First-principles data

Na9Li4Fe3Zr3Ti5O27 (space group P3)
functional: HSE
calculated E_g: 3.25 eV

Sr3IrO5 (space group C2/c)
functional: HSE
calculated E_g: 1.50 eV